Computed values

* orthorhombic Ra₄TeSH₄ in Cmmm: DFT-r2SCAN electron band mass 0.39 mₑ
* trigonal In₆AsP₅ in P31m: DFT (LDA) electron band mass 0.03 mₑ
* monoclinic SrMgC₄ in C2/m: BEEF-vdW electron band mass 0.50 mₑ
* tetragonal Mg₂GeSiAs₄ in I4̄: DFT-HSE06 (remark: doubtful) electron band mass 0.56 mₑ
* orthorhombic CaCu₂SiSe₄ in I222: DFT-r2SCAN electron band mass 0.37 mₑ
* monoclinic Ba₂Sr₂PbGeS₈ in Pm: SCAN+rVV10 (remark: doubtful) electron band mass 0.67 mₑ
* tetragonal AgZnCdAlS₄ in I4̄: r2SCAN-L electron band mass 0.21 mₑ
* monoclinic Mg₄ZnCdO₆ in Pm: optPBE-vdW electron band mass 0.27 mₑ
* ScGaAlP3 in C222: DFT-PBEsol electron band mass 0.51 mₑ
* rhombohedral germanium(II) selenide in R3̄m, atomically thin sheet, 3-layer-thick film: WC electron band mass 0.27 mₑ
* Cs2GeBr6 in Fm-3m: BLYP+D3(BJ) electron band mass 0.48 mₑ
* monoclinic Hf₃TiS₅Se₃ in Cm: HSE06+D3(BJ) electron band mass 0.66 mₑ
* tetragonal CsLiMgS₂ in I4̄m2: DFT-PBEsol electron band mass 0.46 mₑ
* orthorhombic GaAl₂PSb₂ in Imm2: DFT-PBEsol electron band mass 0.18 mₑ
* cubic LiLuNiGe in F4̄3m: DFT-PBEsol electron band mass 0.55 mₑ
* tetragonal KTaN₂ in I4̄2d: DFT-r2SCAN (remark: doubtful) electron band mass 0.61 mₑ
* tetragonal In₂Se₅ in I4/m: BLYP+D3 electron band mass 0.21 mₑ
* monoclinic CrTe₂I in C2/m, atomically thin sheet, 1 ML: HISS electron band mass 0.63 mₑ
* orthorhombic caesium lead bromide in Cmcm: DFT-r2SCAN (remark: doubtful: the result may have an error that comes from the set-up or the analysis) electron band mass 0.58 mₑ
* orthorhombic Mg₄SnSe₅ in Imm2: vdW-DF2 electron band mass 0.78 mₑ
* trigonal SnZnSSe in P3m1, atomically thin sheet, 3-layer-thick film: rVV10 electron band mass 0.16 mₑ
* trigonal GaSiO₃ in P3̄1m: vdW-DF2 electron band mass 0.39 mₑ
* trigonal tin(IV) oxide in P3̄m1, atomically thin sheet, 2-layer-thick film: rev-vdW-DF2 electron band mass 0.30 mₑ
* triclinic La₅InSc₂O₁₂ in P1: DFT-PBEsol electron band mass 0.62 mₑ
* GaAl3As2PBi in Cm: DFT-r2SCAN electron band mass 0.16 mₑ
* trigonal BaBi₂O₆ in P3̄1m: vdW-DF electron band mass 0.43 mₑ
* monoclinic silyl rubidium in P2₁/m: HISS+SOC electron band mass 0.70 mₑ
* monoclinic Mg₆STe₅ in C2/m: DFT-r2SCAN (remark: doubtful) electron band mass 0.25 mₑ
* monoclinic VSeSH in Pm: r2SCAN+rVV10 (remark: doubtful) electron band mass 0.89 mₑ
* orthorhombic ordered K₀.₅Na₁.₅O in Imma: LMBJ electron band mass 0.62 mₑ
* monoclinic Cs₂ZrCl₄Br₂ in C2/m: DFT-PBEsol (remark: doubtful) electron band mass 2.06 mₑ
* B4P3As in I-42m: PBEsol+D3(BJ) (remark: doubtful) electron band mass 0.30 mₑ